Computed values

- rhombohedral BiO (bismuth monoxide) [No. 166]: r2SCAN+rVV10 formation enthalpy -0.74 eV per atom [experimental value: BiO (phase not stated): formation enthalpy -208.6 kJ/mol, or -1.081 eV/atom (298 K)]
- orthorhombic Pb3Ti2O7 [No. 36]: HSE06+D3 net spin moment 0.00 μB/atom
- Sc2AsS [P63/mmc]: GGA-PBEsol density 4.37 g/cc, energy relative to competing phases 40 meV atom⁻¹, total DOS at the Fermi energy 0.45 per eV per atom
- orthorhombic BaHf2N3 [No. 63]: r²SCAN net spin moment 0.00 μB/atom
- monoclinic HfTiO4 (hafnium titanate) [No. 13]: HSEsol net spin moment 0.00 μB/atom
- tetragonal Ti2Pt2PbSn [No. 115]: HSE theoretical lowest direct bandgap 1.20 eV, theoretical band gap with SOC 1.13 eV
- tetragonal AgAu2NbTe4 [No. 111], H interstitial defect (H_i): r2SCAN+rVV10, against HSE06's band edges donor ionization energy 1.10 eV, acceptor level above the VBM 0.37 eV, depth of the deepest CTL from the closest band edge 0.37 eV, H⁺ interstitial formation energy at the valence band edge 1.49 eV
- L12 Mn3Ge: r²SCAN shear modulus of elasticity 67 GPa, Young modulus 160 GPa
- tetragonal Mo4Si7 [No. 116]: r²SCAN formation enthalpy -0.30 eV per atom
- Zr2Be2C3 [R-3m]: r²SCAN compression modulus 221 GPa
- trigonal V2W [No. 164]: r²SCAN (remark: the magnetic order is undecided) maximum on-site magnetic moment 0.18 μ_B, magnetisation μ0M 0.10 T, absolute spin polarisation at the Fermi level 12 %, E(lowest non-FM order) − E(FM) 0.0 meV per magnetic atom
- rhombohedral TaN2H [No. 160]: HSE theoretical band gap 2.90 eV
- orthorhombic NbMoAl6 [No. 65]: r²SCAN theoretical band gap 0.00 eV
- K8H3O [R-3m]: r2SCAN+rVV10 interlayer sliding barrier 0.19 meV/Å², sliding energy barrier (higher value if there are two interlayer gaps) 0.19 meV/Å²
- cubic Fe2RuIr [No. 225]: r²SCAN volume 13.2 A^3/atom
- tetragonal ZrMnGe [No. 129]: r²SCAN volume 17.4 A^3/atom
- triclinic Sr16Bi8AuSc7O48 [No. 2]: r2SCANh theoretical band gap 1.42 eV
- cubic Zr7WN8(100) surface [No. 225]: r²SCAN surface energy 1.52 J/m^2
- orthorhombic Gd2FeSbO7(010) surface [No. 74]: r2SCAN+U surface energy 1.15 J/m^2
- monoclinic RbInTe2(11-1) surface [No. 15]: r2SCAN+rVV10 (remark: may be polar) surface energy 0.35 J/m^2
- Ag2Hg2TiF18 [P-3]: r2SCAN+rVV10 shear modulus of elasticity 5 GPa, Young modulus 15 GPa
- zinc-blende cadmium sulphide: r2SCAN+rVV10 net spin moment 0.00 μB/atom
- hexagonal CuTaW3S8 [No. 194]: r²SCAN density 7.67 g/cc, energy relative to competing phases 43 meV atom⁻¹, E_coh per atom 5.45 eV per atom
- Cd3ZnBe2S6 [I-42d]: r2SCAN+rVV10 volume 19.9 A^3/atom
- triclinic Ga24NbB7N32 [No. 1]: HSE06 with spin-orbit coupling HSE06 Rashba fraction of the CBM spin texture 0.00 %, ΔE_valley (VBM, HSE06) 0.000 meV, HSE06 lowest direct band gap minus fundamental band gap, both including spin–orbit coupling 0.11 eV
- B9C2N9 [R3m], interstitial H: the study of a defect (r2SCAN, against HSE06's band edges) formation energy of the defect with the Fermi level at mid-gap, under growth conditions that favour it 3.80 eV
- trigonal PbMgIn4Te4I4 [No. 156]: r2SCAN+rVV10 volume 36.8 A^3/atom
- SrCaPb2O6 [Pmn21], neutral O vacancy: r2SCAN with the RPA's correction V_O formation energy (RPA-corrected) 2.57 eV
- monoclinic Fe9Si12B3O40NH8 [No. 8]: r2SCAN+U+rVV10 formation enthalpy -2.27 eV per atom
- orthorhombic Cd8BeTe9 [No. 21]: r2SCAN+rVV10 net spin moment 0.00 μB/atom
- hexagonal InTi4N3 [No. 194], neutral In vacancy (VIn): r²SCAN net magnetic moment of the vacancy supercell relative to the pristine supercell 0.00 μ_B
- K2PdS [Cmcm]: HSE theoretical band gap 1.22 eV